Computed values

We ran DFT-r2SCAN on Sc₃Ni₇B₂ (P6₃/mmc, #194) and found that its spectral width of the indefinite-permittivity range is 0.00 eV and its average interband ε₂ between 800 and 2500 nm is 50.